Within rev-vdW-DF2, the decomposition of chemisorbed or physisorbed CH$_3$CHCH$_2$N(CH$_3$)CH$_3$ to surface-bound CH$_3$CCH$_2$N(CH$_3$)CH$_3$ and H on Ni/Si-terminated NiSi(111) is found to have a length of the breaking C-H bond in the transition state of 1.83 Å, a transition-state imaginary-mode wavenumber with immobile slab atoms, sign dropped of 701 cm^-1, a net Bader charge on the adsorbate in the activated complex of -0.88 e and a ZPE(TS) − ZPE(reactant state) of -0.15 eV. Within HSE06 (partly with r2SCAN force constants) + T-matrix and Boltzmann transport, a Mg interstitial in zinc-blende BAs (charge +2, no free-carrier scattering, 1e20 defects/cm³, 300 K, relaxation-time approximation) (remark: the same calculation in r2SCAN missed its lab check on dopants that give free carriers; from a small supercell, whose images affect the defect strongly) is found to have a frequency up to which the spectral thermal conductivity integrates to 50% of κ$_{lat}$ of 3.0 THz and a phonon mean free path (MFP) at which cumulative κ reaches 50% of the total of 570 nm. MoCl$_5$ on the (0001) face of β-Si$_3$N$_4$ with surface densities of 6.0 nm⁻² F and 6.0 nm⁻² NH (coverage 0.67 per nm², intact) was studied in HSE06-D3//r2SCAN+rVV10 (remark: not checked against measurements), where its E$_{ad}$ (negative values indicate attraction to the surface) equals -0.75 eV. Within transition-state theory with Eckart tunneling on r2SCAN-D4//ωB97X-D3(BJ), the gas-phase reaction RuCp2 + Si(NH2)4 → Ru(NH2)Cp + Si(NH2)3(cyclo[CHCHCHCHCH]) (second reactant: a molecular model of an amino group; surface modeled: silicon nitride) (remark: not checked against measurements; another of the model's groups binds in the highest saddle, which may lie too low) is found to have a log10(k$_∞$/cm³ molecule⁻¹ s⁻¹) at 100 °C of -52.8, a log10(k$_∞$/cm³ molecule⁻¹ s⁻¹) at 200 °C of -44.2, a log10(k$_∞$/cm³ molecule⁻¹ s⁻¹) at 300 °C of -38.9 and a log10(k$_∞$/cm³ molecule⁻¹ s⁻¹) at 400 °C of -35.3. Within DFT-r2SCAN, As replacing In near the interface of Al$_2$O$_3$ on In-terminated InAs(001) (6.8 Å into the InAs from interface 1, the upper cation-terminated (001) face of InAs against Al2O3, at a site bonded to 4 As, Fermi level at the VBM of InAs, against grey As and tetragonal In) (remark: one site in one model; not checked against measurements) is found to have an E$_{form}$(q = +2) of 1.47 eV, an E$_{form}$(q = +1) of 1.71 eV and an E$_{form}$(q = 0) of 2.02 eV. Within ωB97M-V//ωB97X-D3(BJ), the gas-phase dissociation ZnCp2⁺ → ZnCp + Cp⁺ (remark: not checked against measurements) is found to have a dissociation energy at 0 K of 3.35 eV. the aqueous cleavage of the Si-C bond of Si(OH)3-C≡CH (a cluster model of a low-k film, as made or after a plasma) by HF2⁻ (3 further explicit waters, etchant at 1 mol/L, associative path) was studied in PBE0-D3(BJ)/SMD//B3LYP-D4 (remark: this method missed its lab check; B3LYP-D4 and ωB97M-V disagree, so the saddle may be misplaced), where its activation free energy at 25 °C (largest rise from the reactants or any earlier minimum) equals 60.0 kJ mol⁻¹ and its log₁₀(k$_{TST}$/s⁻¹) per bond (25 °C, [etchant] = 1 M) equals 2.3. The reaction O-H* + SiMe3(NMe2) → O-SiMe3* + HNMe2 (first ligand exchange) on hydroxylated monoclinic HfO2(-111), with 2.3 terminal OH, 2.3 bridging OH and 2.3 H2O per nm² (1.31 nm² cell) was studied in HSE06-D3(BJ)//r2SCAN+rVV10, where its position of the reacted slab's lowest empty electronic state relative to E$_{vac}$ after release of any product gas equals -1.22 eV.